Computed values

At the GAM level, Zn2GeSiN4 (I-4) shows a single-crystal elastic constant C33 of 247.9 GPa, a single-crystal elastic constant C44 of 157.6 GPa, a ν_H of 0.228, a longitudinal wave speed c_L in a polycrystal of 7.716 km s⁻¹, a transverse elastic wave velocity in the polycrystal of 4.580 km s⁻¹ and a θ_D^el of 673.4 K.

At the PBEsol level, the manganese platinum bromide MnPtBr6 (R-3) (remark: not the ground state) shows a single-crystal elastic constant C33 of 64.90 GPa, a single-crystal elastic constant C44 of 23.74 GPa, a maximum atom-resolved spin moment of 4.191 μB, a ν_H of 0.264, a longitudinal wave speed c_L in a polycrystal of 3.033 km s⁻¹ and a transverse elastic wave velocity in the polycrystal of 1.718 km s⁻¹.

At the HSE06 level, FeCoSi4 (I422) shows a single-crystal elastic constant C33 of 404.1 GPa, a single-crystal elastic constant C44 of 116.4 GPa, an ω_max(Γ) of the simulation cell of 454.7 cm-1, a ν_H of 0.250, a longitudinal wave speed c_L in a polycrystal of 8.393 km s⁻¹ and a transverse elastic wave velocity in the polycrystal of 4.844 km s⁻¹.

At the PBEsol level, BaSrPCl (R3m) shows a single-crystal elastic constant C33 of 42.31 GPa, a single-crystal elastic constant C44 of 19.11 GPa, a ν_H of 0.261, a longitudinal wave speed c_L in a polycrystal of 3.839 km s⁻¹, a transverse elastic wave velocity in the polycrystal of 2.185 km s⁻¹ and a θ_D^el of 229.1 K.